Simulation summary

a-SiO2 at a surface coverage of 4.1 OH/nm², reaction O-H* + O-Al(OH)2* → (O)2Al(OH)* + H2O (condensation; following O-H* + AlMe3 → O-AlMe2* + CH4 and then O-AlMe2* + H2O → O-AlMe(OH)* + CH4 and then O-AlMe(OH)* + H2O → O-Al(OH)2* + CH4; the grafted Al is bonded to one O and one OH of the surface), 1.45 nm² supercell
functional: HSE06-D3(BJ)//r²SCAN+rVV10
remark: one patch of a glass that a learned potential made
vacuum-referenced LUMO level of the slab after the step and desorption of any gaseous product: -1.89 eV